Calculations on Be₂CuPt (P4/mmm) with r²SCAN yield a magnetic moment per atom of 0.00 μ_B/atom. Calculations on NaAlO2 (Pna21) with PBEsol yield a magnetic moment per atom of 0.00 μ_B/atom. With r²SCAN, we obtain for AgCa₄NiPt₄ (Pmmm) a density of 8.84 g/cc, a cohesive energy per atom of 4.63 eV atom⁻¹ and a density of states at the Fermi level of 0.35 per eV per atom. Calculations on BeLi₃O₃Rb (Aem2) with r²SCAN yield a calculated band gap Eg of 5.15 eV. Calculations on TiNiBe (Pnma) (no spin) with r²SCAN yield a V/N of 11.6 Å^3/atom. Calculations on LiYGe (P-62m) with PBE yield a V/N of 20.5 Å^3/atom. With r2SCAN+U, we obtain for GeMnO₄ (Pmn2₁) a calculated Eg (direct) of 1.74 eV. With PBE, we obtain for Cu₃HfLiSe₄ (P4̄3m) a magnetic moment per atom of 0.00 μ_B/atom. Calculations on YNi12 (I4/mmm) with r²SCAN yield a V/N of 11.8 Å^3/atom. With r2SCAN+U+rVV10, we obtain for Cl₄MnTl (R3̄) (remark: with spin-orbit coupling) a decomposition energy ΔEd (compound minus competing phases) of 90 meV atom⁻¹. Calculations on CuFrNpTe₃ (Cmmm) with r2SCAN+rVV10 yield a magnetic moment per atom of 0.00 μ_B/atom. With HSE06, we obtain for Lu₂O₅RbSc (P6̄m2) a calculated band gap Eg of 4.67 eV.